Calculated properties

tantalum segregated at the Mo(110)∥TiN(001) coincidence interface, one impurity atom per 0.84 nm², near-coincidence match of 12:10 surface cells, in-plane rotation 26.2°, misfit accommodated by straining TiN -1.9% and -4.1% | r²SCAN (remark: not checked against measurements; an idealized interface, with no sites tried inside the TiN; the fracture surfaces are metastable) | E_seg,FS (solute, bulk Mo substitutional site to Mo fracture surface, negative if bound) -0.02 eV
Cl-doped Σ19 (116)[1-10] symmetric tilt grain boundary in bcc Mo, A = 0.61 nm² per solute | r²SCAN (remark: not checked against measurements) | segregation energy to the free surface, referenced to a substitutional solute in bulk Mo, without solute migration to another surface site after cleavage (negative favours segregation) -6.51 eV
interfacial Cl in the Mo(110)/Si₃N₄(0001) coincidence interface (beta polymorph of Si₃N₄), one impurity atom per 1.05 nm², near-coincidence match of 15:2 surface cells, in-plane rotation 19.5°, misfit accommodated by straining Si₃N₄ 3.6% and 1.5% | r²SCAN (remark: not checked against measurements; an idealized interface, with no sites tried inside the Si3N4; the fracture surfaces are metastable; includes a transfer of charge that parted faces wouldn't have) | ΔE_seg (free surface) for a solute moving from a bulk Mo substitutional site onto the Si₃N₄ fracture surface, negative if bound -6.20 eV
interfacial P in the Mo(110)/Ta-TaN(0001) coincidence interface (Ta-terminated TaN, WC structure type), one impurity atom per 1.05 nm², near-coincidence match of 15:14 surface cells, in-plane rotation 0.4°, misfit accommodated by straining TaN 1.4% and -0.7% | r²SCAN (remark: not checked against measurements; an idealized interface, with no sites tried inside the TaN; the host has moments that may be an artifact) | ΔE_seg (free surface) for a solute moving from a bulk Mo substitutional site onto the TaN fracture surface, negative if bound -2.75 eV
Si-segregated Mo(110)/wz-AlN(000-1) coincidence interface, N-terminated, one impurity atom per 0.84 nm², near-coincidence match of 6:5 surface cells, in-plane rotation 19.5°, misfit accommodated by straining AlN 1.4% and -0.6% | r²SCAN (remark: not checked against measurements; an idealized interface, with no sites tried inside the AlN; includes a transfer of charge that parted faces wouldn't have) | ΔE_seg (free surface) for a solute moving from a bulk Mo substitutional site onto the AlN fracture surface, negative if bound -3.26 eV
W solute at the CSL-matched Mo(110)‖Ti(0001) interface, solute coverage 1 atom per 1.05 nm², 15:14 coincidence cell, 0.4° rotation, Ti strained 1.4% and -0.6% | r²SCAN (remark: not checked against measurements; an idealized interface, with no sites tried inside the Ti; the partner has distorted; a lower, rearranged form isn't counted; the host has moments that may be an artifact) | segregation energy E_seg^surf for the Ti free surface exposed by fracture, measured from a substitutional bulk Mo site (< 0 if bound) 2.58 eV
In at the coincidence interface of Mo(110) with Al-terminated α-Al2O3(0001), one solute atom per 0.77 nm², matched at 11:4 surface cells, rotated by 7.1°, Al2O3 strained by 2.4% and -3.9% | r²SCAN (remark: not checked against measurements; an idealized interface, with no sites tried inside the Al2O3; the cell's two interfaces act on each other across the thin layer) | E_seg,FS (solute, bulk Mo substitutional site to Mo fracture surface, negative if bound) -2.78 eV
copper at the coincidence-lattice interface of molybdenum (110) with the oxygen-terminated (0001) face of α-quartz SiO₂, one impurity atom per 1.19 nm², near-coincidence match of 17:6 surface cells, in-plane rotation 4.7°, misfit accommodated by straining SiO₂ -0.9% and -4.3% | r²SCAN (remark: not checked against measurements; an idealized interface, with no sites tried inside the SiO2; the partner has distorted; the conductor would break within itself first; the fracture surfaces are metastable; the bare oxygen-rich face may have a lower form) | E_seg,FS (solute, bulk Mo substitutional site to Mo fracture surface, negative if bound) -2.41 eV